Simulation summary

NiAl (space group R-3m) was studied in LDA, where its density of states within about 0.2 eV of the Fermi energy equals 0.371 states/eV per atom and its Fermi velocity averaged over the Fermi surface equals 6.695 10⁵ m/s.
HfMoN2 (hafnium molybdenum nitride) (space group P-6m2) was studied in BLYP, where its density of states within about 0.2 eV of the Fermi energy equals 0.653 states/eV per atom.
Within PBE, PdNiSi2 (palladium nickel silicide) (space group Pmc2_1) is found to have a density of states within about 0.2 eV of the Fermi energy of 0.277 states/eV per atom.
Within WC, IrAgCuIn intermetallic (space group Pmmm) (-2.25% biaxial strain in (001), no Poisson relaxation) is found to have a density of states within about 0.2 eV of the Fermi energy of 0.252 states/eV per atom and a Fermi velocity averaged over the Fermi surface of 7.061 10⁵ m/s.